DFT results

cubic ScMgPt2 (Fm-3m, cubic), neutral magnesium vacancy (V_Mg), Mg-rich conditions by r²SCAN → defect formation energy 2.41 eV
monoclinic RuTaO4 (C2/m, monoclinic), non-spin-polarized by r²SCAN → E_form -2.12 eV/atom
Mg45Cd3N32 (R3) by r2SCANh → net spin moment 0.00 μ_B/atom
Pt2SbTe (P-6m2), (10-11) surface by learned potential, on a structure that it relaxed and DFT didn't → H adsorption energy from a machine-learned potential (geometry optimized with that potential, not DFT) 0.08 eV
tetragonal SrIr2BeB (P4/mmm, tetragonal) by GGA-PBEsol → shear modulus G 59 GPa, elastic modulus (E) 145 GPa
(111)-oriented cubic Mg2Ir6B surface (Fm-3m, cubic) by the study of adsorption in the RPA (on RPBE's orbitals and structures) → energy of on-top CO relative to the most favourable alternative site in the random-phase approximation -0.24 eV
Sr3HgIn8I32 (C2/m) by optB86b-vdW → atomic volume 43.9 A^3/atom
MnAlGe (P4mm), (100) surface by r²SCAN → work function 4.30 eV